First-principles data

crystal; case; theory; remark; result
H-terminated Si(001)-(2×1) stepped surface whose SB step edges are not rebonded; reaction H* + H* → H2(g) (recombinative desorption) at two neighbouring atoms of a step's edge (Si-H and Si-H), A = 4.73 nm² per surface cell; RPBE//r2SCAN+rVV10; "r2SCAN+rVV10 missed its lab check on barriers; a spin crossing wasn't calculated; its electronic state is in doubt"; energy barrier of the reverse surface reaction, from adsorbed products 0.21 eV
geminal-silanol-terminated α-quartz SiO2(0001) (9.7 OH nm⁻²); etch step (*O)2SiF2 + Cl2(g) → (*O)SiClF2 + *OCl (Cl2 breaking the Si-O back bond), simulation cell of 1.44 nm²; rev-vdW-DF2//r2SCAN+rVV10; "r2SCAN+rVV10 missed its lab check on barriers; a ligand bridges two atoms, which the equation doesn't show; a lower path may exist"; ΔE‡_rev 0.27 eV